H_O (one H on an O site) in amorphous Ga-Sn-Zn oxide with Ga:Sn:Zn = 1:2:4, over 6 sampled electron-trap-capable sites, EC − EF = 0 eV
functional: HSE06
remark: a learned potential made the glass; not checked against measurements
share of sites most stable in charge state +1: 100 %